Calculations on Al2Zn (space group I4/mmm) with DFT (r2SCAN) yield a formation energy of 0.03 eV/atom.
With DFT (r2SCAN), we obtain for Fe6GaSi (space group P4/mmm) a formation energy of -0.17 eV/atom.